First-principles data

compound & symmetry & theory & magnetization M [μB/atom] \\
\hline
orthorhombic Be$_2$Cu$_2$CaSi & Cmmm & PBEsol & 0.00 \\